Hf2Sn3S4Se6 (P3m1) | rVV10 (remark: without LO-TO splitting) | ω_max(Γ): 306 cm^-1
CdZnTe2 (Pmm2), (001) in-plane biaxial strain of -2% | HSE06 | theoretical lowest direct band-gap energy E_dir: 1.736 eV | strain energy: 4.354 meV/atom | average in-plane stress (tensile positive): -1.109 GPa